Simulation summary

## PtAs2 (Pa-3)
HSE06 hybrid DFT results
second-order elastic constant C33: 350 GPa
second-order elastic constant C44: 84.6 GPa
second-order elastic constant C66: 84.6 GPa

## K3Ta2AsS11 (Cc)
r²SCANh results
ΔHf: -1.00 eV atom⁻¹